Computed values

At the rev-vdW-DF2 level, CH3C(N)NCHO* → CH3C(N)NCO* + H* on Cu(111) shows a carbon-hydrogen distance in the activated complex (bond being broken) of 1.59 Å, an abs(ν_imag) at the TS, rigid slab of 740 cm-1, a Q_ads^TS (Bader, net) of -0.90 e and a change in forward activation energy on including zero-point energy of -0.19 eV.